Cs2SeF2BrCl3 (Fmm2)
functional: PET-MAD-S 1.6 (machine-learned potential)
remark: doubtful: the cell and its end members may not have kept one structure
Cs2SeF2Cl4–Cs2SeF2Br4 mixing energy (I4/mmm endmembers as reference): 1.234 meV per atom

Cs2SeF2Br3Cl (Fmm2)
functional: rMS-RPBEl
remark: doubtful: the cell and its end members may not have kept one structure
Cs2SeF2Cl4–Cs2SeF2Br4 mixing energy (I4/mmm endmembers as reference): 1.653 meV per atom